| Formula | Space group | System | Theory | Remark | Result |
|---|---|---|---|---|---|
| Nb8Au | I4/mmm | (100) surface, 9.7 Å film | HSE06 | - | work function 3.8 eV |
| AlAgPdHf(110) surface | F-43m, no. 216 | 11.4 Å film | r2SCAN+D3(BJ)-ATM+SOC | - | work function 4.2 eV |
| CuAgNb2O6 | P21 | - | SevenNet-0 (machine-learned potential) | - | ΔH_f -1.8 eV per atom |
| La4Pt2Pd6Al7Ni | P-42m | far pair | HISS | - | D(E) averaged from about 0.4 eV below to about 0.4 eV above E_F 0.531 states/eV per atom |
| RuPdGa2 | P4/mmm | - | LDA | doubtful: it includes the strain energy of another functional's geometry | ΔH_f -0.5 eV per atom |
| ordered In0.25Ga0.75N | R3m, no. 160 | substitutional carbon impurity at the nitrogen site (C_{N}) (site 3 of 4), 25% C | LDA | - | calculated E_LUMO − E_HOMO 0.000 eV |
| CuZr2As4 | P-4m2, no. 115 | neutral arsenic vacancy (V_{As}) (site 2 of 3), 28-atom cell | SG4 | - | D(E) averaged from about 0.4 eV below to about 0.4 eV above E_F 0.279 states/eV per atom |
| TaHf7 | Im-3m, no. 229 | - | HSE06 | doubtful: the cell and its end members may not have kept one structure | ΔH_mix from the Im-3m end members Ta and Hf 45.59 meV/atom |
| Sn5Ag6 | C2/m, no. 12 | neutral tin vacancy (V_{Sn}) (4-fold site), 33-atom cell, Ag-rich | PET-OMAD-S (machine-learned potential) | - | formation energy 0.7 eV |
| zircon-type VYO4 | - | substitutional tantalum impurity at the vanadium site (Ta_{V}), 25% Ta | HSE06 | - | lattice parameter a 7.153 Å; lattice parameter c 6.373 Å; doped-site bond distance d_avg, averaged over the 4 nearest neighbours 1.838 Å; atomic volume change ΔΩ/Ω_0 2.603 % |
| SnAu5 | R32, no. 155 | substitutional copper impurity at the gold site (Cu_{Au}) (next to 10 Au and 2 Sn), 1 in 20 | HSE06 | - | D(E) averaged from about 0.4 eV below to about 0.4 eV above E_F 0.243 states/eV per atom |
| ordered Be2Hf0.25Zr0.75 | Fmmm, no. 69 | - | HSE06 | - | D(E) averaged from about 0.4 eV below to about 0.4 eV above E_F 0.473 states/eV per atom; mixing energy relative to Be2Hf and Be2Zr in the P6/mmm structure 0.396 meV/atom |